TaMo3S8 in P-6m2 by GFN1-xTB (tight binding) -> B$_{0}$ 55 GPa